When rhombohedral Cu2Cr3TiSe8 (space group R-3m) is calculated with DFT-r2SCAN, the average partial charge on copper by Bader partitioning is 0.50 e, the average partial charge on chromium by Bader partitioning is 1.25 e, the average partial charge on titanium by Bader partitioning is 1.74 e and the average partial charge on selenium by Bader partitioning is -0.81 e.

We ran DFT-r2SCAN on orthorhombic CaAg2In5 (space group Immm) and found that its average partial charge on calcium by Bader partitioning is 1.44 e, its average partial charge on silver by Bader partitioning is -0.70 e and its average partial charge on indium by Bader partitioning is -0.01 e.

When tetragonal FeRhIr (space group I4mm) is calculated with DFT-r2SCAN, the average partial charge on iron by Bader partitioning is 0.67 e, the average partial charge on rhodium by Bader partitioning is -0.24 e and the average partial charge on iridium by Bader partitioning is -0.43 e.

We ran r²SCAN+rVV10 on monoclinic Rb2KPaSe4 (space group P2/m) and found that its average partial charge on rubidium by Bader partitioning is 0.80 e, its average partial charge on potassium by Bader partitioning is 0.79 e, its average partial charge on protactinium by Bader partitioning is 2.18 e and its average partial charge on selenium by Bader partitioning is -1.14 e.